At the ωB97X-D3(BJ) level, gaseous AsHMe2⁺ (doublet, cation of: dimethylarsine) shows a distance between the central As atom and a coordinating H atom of 1.499 Å, a distance between the central As atom and a coordinating C atom of 1.914 Å, an angle between two As–C bonds of 114 degrees and a bond angle ∠(C–As–H) of 111 degrees.